r2SCAN+rVV10 run on monoclinic C2 N2 S2 Zn1 [C2/m, No. 12] finished: mean distance from the Zn site to its 2 nearest neighbours = 1.952 Å